First-principles data

compound  case  theory  remark  result
a shorted capacitor of polar (Pca21) HfO2 (001) between Mo(110) electrodes  8 cation planes thick, bcc Mo strained to fit the film, abrupt single-domain model, polarization counted from cubic fluorite, with 1 O added for each outermost cation at its top interface, polarized away from the top interface  r2SCAN+rVV10  not checked against measurements  zero-field out-of-plane polarisation of the structure at the film centre, referenced to the cubic fluorite phase 54.6 μC cm⁻²; displacement field D in the middle of the film 54.6 μC cm⁻²; out-of-plane strain εzz in the middle of the film (vs. bulk at the same in-plane lattice constants) -0.1 %; mean bulk cation–anion polar displacement along the out-of-plane direction 0.29 angstrom
ferroelectric Pca2_1 Hf0.5Zr0.5O2(001) film sandwiched between Mo(110) electrodes under short-circuit conditions  8 cation planes thick, ordered alloy, bcc Mo strained to fit the film, abrupt single-domain model, polarization counted from cubic fluorite, with Sr in place of all the outermost cations and 1 O removed for each outermost cation at its top interface, polarized away from the top interface  r2SCAN+rVV10  not checked against measurements  zero-field out-of-plane polarisation of the structure at the film centre, referenced to the cubic fluorite phase 47.1 μC cm⁻²; displacement field D in the middle of the film 45.2 μC cm⁻²; out-of-plane strain εzz in the middle of the film (vs. bulk at the same in-plane lattice constants) 0.2 %; mean bulk cation–anion polar displacement along the out-of-plane direction 0.29 angstrom
Cr(001)/P4mm-PbZr0.5Ti0.5O3(001)/Cr(001) junction in short circuit  16 cation planes thick, ending in (Zr,Ti)O2 below and PbO above, ordered alloy, bcc Cr strained to fit the film, abrupt single-domain model, polarized toward the top interface  r2SCAN+rVV10  not checked against measurements  zero-field polarization along the film normal for the mid-film geometry 83.8 μC cm⁻²; out-of-plane strain εzz in the middle of the film (vs. bulk at the same in-plane lattice constants) 0.0 %; mean bulk cation–anion polar displacement along the out-of-plane direction 0.42 angstrom
a shorted capacitor of wurtzite Zn0.67Mg0.33O (0001) between Au(111) electrodes  8 cation planes thick, ordered alloy with zigzag chains of the rarer cation, fcc Au strained to fit the film, abrupt single-domain model  r2SCAN+rVV10  not checked against measurements; an electrode reconstructed  polarization along the film normal for the mid-film geometry at zero electric field, with respect to the layered hexagonal structure 80.7 μC cm⁻²; displacement field D in the middle of the film 79.5 μC cm⁻²; out-of-plane strain εzz in the middle of the film (vs. bulk at the same in-plane lattice constants) -0.4 %